{"compound": "zirconium monoboride", "space_group": "R-3m, No. 166", "method": "GGA-PBEsol", "resistivity ρ at 300 K [μΩ·cm]": 16.0, "expt.": "ZrB (fcc, Fm-3m): resistivity = 30 μΩ cm"}
{"compound": "Zr8ON2", "space_group": "C2/m, No. 12", "method": "r²SCAN", "resistivity ρ at 300 K [μΩ·cm]": 69.3}
{"compound": "Mo3B4", "space_group": "Immm", "method": "r²SCAN", "resistivity ρ at 300 K [μΩ·cm]": 23.6}
{"compound": "Pd2In3", "space_group": "P-3m1", "method": "r²SCAN", "resistivity ρ at 300 K [μΩ·cm]": 8.8}
{"compound": "eta-Hf3N2", "method": "r²SCAN", "resistivity ρ at 300 K [μΩ·cm]": 28.9}
{"compound": "ScNi2Ge", "space_group": "Fm-3m, No. 225", "method": "GGA-PBEsol", "resistivity ρ at 300 K [μΩ·cm]": 77.6}
{"compound": "Ba12PtAu6", "space_group": "R-3", "method": "r²SCAN", "resistivity ρ at 300 K [μΩ·cm]": 181.6}
{"compound": "Ba3Hg4Pb7", "space_group": "C2/m", "method": "r²SCAN", "resistivity ρ at 300 K [μΩ·cm]": 161.1}
{"compound": "Hf5ZnSnSb2", "space_group": "Cmcm, No. 63", "method": "r²SCAN", "resistivity ρ at 300 K [μΩ·cm]": 35.1}
{"compound": "Er2GeSi2", "space_group": "Immm", "method": "r²SCAN", "resistivity ρ at 300 K [μΩ·cm]": 24.0}
{"compound": "Zr3InN", "space_group": "Cmcm", "method": "r²SCAN", "resistivity ρ at 300 K [μΩ·cm]": 33.3}
{"compound": "KNb6Se8", "space_group": "P-6", "method": "r²SCAN", "resistivity ρ at 300 K [μΩ·cm]": 304.4}
{"compound": "Y6PtS5", "space_group": "C2/m, No. 12", "method": "r²SCAN", "resistivity ρ at 300 K [μΩ·cm]": 61.4}
{"compound": "Ca2Pd2In", "space_group": "C2/c, No. 15", "method": "r²SCAN", "resistivity ρ at 300 K [μΩ·cm]": 20.0}
{"compound": "HgSb2", "space_group": "P-3m1, No. 164", "method": "r²SCAN", "resistivity ρ at 300 K [μΩ·cm]": 35.0}
{"compound": "La4PtIn12", "space_group": "Im-3m", "method": "r²SCAN", "resistivity ρ at 300 K [μΩ·cm]": 31.4}
{"compound": "Y3Cu4Si4", "space_group": "Immm, No. 71", "method": "r²SCAN", "resistivity ρ at 300 K [μΩ·cm]": 19.9}
{"compound": "W5Mo3", "space_group": "P4/mmm", "method": "r²SCAN", "resistivity ρ at 300 K [μΩ·cm]": 5.9}
{"compound": "NbPS", "space_group": "Immm", "method": "r²SCAN", "resistivity ρ at 300 K [μΩ·cm]": 93.6}
{"compound": "Zr3Ta2C5", "space_group": "R-3m, No. 166", "method": "r²SCAN", "resistivity ρ at 300 K [μΩ·cm]": 23.2}
{"compound": "BaGa", "space_group": "R-3m, No. 166", "method": "GGA-PBEsol", "resistivity ρ at 300 K [μΩ·cm]": 90.8}
{"compound": "La4BiSe3", "space_group": "R-3m, No. 166", "method": "r²SCAN", "resistivity ρ at 300 K [μΩ·cm]": 41.8}
{"compound": "TlY5Te4", "space_group": "I4/m, No. 87", "method": "r²SCAN", "resistivity ρ at 300 K [μΩ·cm]": 38.4}
{"compound": "MgPd2", "space_group": "Pnma, No. 62", "method": "r²SCAN", "resistivity ρ at 300 K [μΩ·cm]": 4.9}